Calculated properties

TaIr3 (space group #166), (0001) surface, t_film = 4.5 Å / PBEsol / work function 4.9 eV
Mg4CoRh3Si2 (space group #38) / LDA (remark: doubtful: it includes the strain energy of another functional's geometry) / formation energy -0.6 eV per atom